r²SCAN+rVV10 gives SnLa₄As₂ in I4̄2d a field gradient Vzz (As) of 7.41 ×10²¹ V/m², a field gradient's asymmetry (As) of 0.12, a quadrupole coupling size (As) of 55.7 MHz and a highest NQR line (As) of 27.9 MHz. r²SCAN + SOC predicts that Ba3ZnB5O10(PO4) in Pmn21 has a valence spin splitting of 0.00 meV and a conduction spin splitting of 0.00 meV. r2SCAN gives Nb₅Te in Cmmm a permittivity at 633 nm (ε1) of -2.6 and a permittivity at 633 nm (ε2) of 28. r2SCAN gives VCr₂Te₄ in C2/m an elastic constant (C44) of 37.9 GPa, an elastic constant (C55) of 31.9 GPa, an elastic constant (C66) of 34.4 GPa, an elastic constant (C15) of -10.1 GPa, an elastic constant (C25) of 6.6 GPa and an elastic constant (C35) of 6.4 GPa. r²SCAN+rVV10 predicts that C₁₆H₁₂O₄Sn in P4̄2₁c has a mean Bader charge (Sn) of 1.76 e, a mean Bader charge (H) of 0.10 e, a mean Bader charge (C) of 0.10 e and a mean Bader charge (O) of -1.15 e. r2SCAN gives Y3Mg4Rh4 in Immm an interband ε2 (0.5 eV) of 82, an interband ε2 (0.75 eV) of 55, an interband ε2 (1 eV) of 42, an interband ε2 (1.25 eV) of 31, an interband ε2 (1.5 eV) of 28 and an interband ε2 (2 eV) of 22. r2SCAN predicts that Nb4Cr2Al3C3 in C2/c has an electrons per atom (filled shells, Nb 4d) of 4.2, a band centre from the Fermi level (filled shells, Nb 4d) of -3.26 eV, an electrons per atom (filled shells, Cr 3d) of 5.0, a band centre from the Fermi level (filled shells, Cr 3d) of -2.39 eV, an electrons per atom (filled shells, Al 3p) of 2.2 and a band centre from the Fermi level (filled shells, Al 3p) of -3.23 eV. r²SCAN+rVV10 gives PrNO₅H₂ in P2₁ a volume of 10 Å³/atom. HSE06 gives RhPr₂LiO₆ in P2₁/c (remark: 4f levels left out) a calculated least direct gap of 1.40 eV. HSE06 predicts that CdRb₃Br₅ in I4/mcm has a calculated least direct gap of 4.20 eV and a calculated band gap with spin-orbit coupling of 4.04 eV. r²SCAN+U predicts that CaNiF5 in C2/c has an electron density of states mass of 6.8 m_e, an effective density of conduction states at 300 K of 4.5e+20 per cm³, a distance to the next conduction band of its spin of 1.44 eV, a hole mass of 2.8 m_e, a hole density of states mass of 6.7 m_e and an effective density of valence states at 300 K of 4.3e+20 per cm³. r2SCAN gives CuHf₄C₂ in Cmcm a volume of 15 Å³/atom. r²SCAN+rVV10 gives CdF₂·2H₂O in C2/m a nearest neighbours (O–H) of 0.98 Å, a nearest neighbours (H–F) of 1.68 Å and a nearest neighbours (Cd–O) of 2.22 Å. r2SCAN gives NiPd6Ag2 in Fmmm a plasma frequency of 5.55 eV, a rms Fermi velocity of 5.61 ×10⁵ m/s, a resistivity times mean free path of 10.4 ×10⁻¹⁶ Ω m², a lowest plasma frequency of 5.07 eV, a highest plasma frequency of 5.85 eV and a resistivity times mean free path along best axis of 9.35 ×10⁻¹⁶ Ω m². r2SCAN predicts that Cu₆Rh in R3̄m has a field gradient Vzz (Rh) of -1.86 ×10²¹ V/m² and a field gradient's asymmetry (Rh) of 0.00. r²SCAN+rVV10 gives Y5SnBi4 in I4/m a permittivity at 633 nm (ε1) of 5.5 and a permittivity at 633 nm (ε2) of 9.2.